Formula & Space group & Case & Theory & Remark & Result \\
\hline
monoclinic HfO$_{2}$ & - & Ti atom occupying a Hf lattice site next to a Hf monovacancy & r2SCAN & the host may rearrange around Ti_Hf–v_Hf(0); Ti_Hf–v_Hf can rearrange into a lower defect; the host may rearrange around v_Hf(0) & association energy (Ti$_{Hf}^{0}$ + V$_{Hf}^{0}$ -> (Ti$_{Hf}$-V$_{Hf}$)$^{0}$, positive if bound) 0.42 eV \\
quartz (SiO$_{2}$) & P3$_{2}$21, #154 & C atom occupying a Si lattice site next to an O monovacancy & HSE06 & some electrons of C_Si–v_O(-3) may be the host's own; C_Si–v_O(-3) may not be converged; some electrons of C_Si(-2) may be the host's own; the host may rearrange around C_Si(-2) & association energy (E$_{F}$ at the CBM, positive if bound) 1.63 eV \\
monoclinic ZrO2 & P21/c & C on O's site next to a vacancy of O & r2SCAN & - & association energy (C$_{O}^{-2}$ + V$_{O}^{+2}$ -> (C$_{O}$-V$_{O}$)$^{0}$, positive if bound) 1.67 eV; association energy (C$_{O}^{-2}$ + V$_{O}^{+1}$ -> (C$_{O}$-V$_{O}$)$^{-1}$, positive if bound) 0.94 eV; association energy (C$_{O}^{-2}$ + V$_{O}^{0}$ -> (C$_{O}$-V$_{O}$)$^{-2}$, positive if bound) 0.28 eV \\
ordered Hf$_{0.5}$Zr$_{0.5}$O$_{2}$ & Pc, #7 & Ga atom occupying a Hf lattice site next to a Ga atom occupying a Hf lattice site, alloy in an ordered configuration & HSE06 & the host may rearrange around Ga_Hf–Ga_Hf(+1); a lower state of Ga_Hf–Ga_Hf(+1) may be missing; the host may rearrange around Ga_Hf(+1) & association energy (Fermi level at the host's own trapped hole's level, positive if bound) 1.50 eV \\
theta-Al$_{2}$O$_{3}$ & C2/m, #12 & F atom occupying an O lattice site next to an O monovacancy & r2SCAN & - & association energy (F$_{O}^{+1}$ + V$_{O}^{+2}$ -> (F$_{O}$-V$_{O}$)$^{+3}$, positive if bound) -0.74 eV; association energy (F$_{O}^{+1}$ + V$_{O}^{0}$ -> (F$_{O}$-V$_{O}$)$^{+1}$, positive if bound) 0.25 eV; association energy (F$_{O}^{0}$ + V$_{O}^{0}$ -> (F$_{O}$-V$_{O}$)$^{0}$, positive if bound) 0.82 eV; association energy (F$_{O}^{-1}$ + V$_{O}^{0}$ -> (F$_{O}$-V$_{O}$)$^{-1}$, positive if bound) 0.78 eV \\
monoclinic Ga$_{2}$O$_{3}$ & - & Cl atom occupying an O lattice site next to a Sn atom occupying a Ga lattice site & HSE06 & - & association energy (Fermi level at the host's own trapped hole's level, positive if bound) -0.87 eV; association energy (E$_{F}$ at midgap, positive if bound) -0.87 eV; association energy (E$_{F}$ at the CBM, positive if bound) -0.87 eV; association energy (neutral defects, positive if bound) -0.87 eV \\
wurtzite GaN & P6$_{3}$mc, #186 & Sn atom occupying a Ga lattice site next to a N monovacancy & r2SCAN & - & association energy (Sn$_{Ga}^{+1}$ + V$_{N}^{+1}$ -> (Sn$_{Ga}$-V$_{N}$)$^{+2}$, positive if bound) 0.34 eV; association energy (Sn$_{Ga}^{+1}$ + V$_{N}^{0}$ -> (Sn$_{Ga}$-V$_{N}$)$^{+1}$, positive if bound) 0.92 eV; association energy (Sn$_{Ga}^{+1}$ + V$_{N}^{-1}$ -> (Sn$_{Ga}$-V$_{N}$)$^{0}$, positive if bound) 1.53 eV \\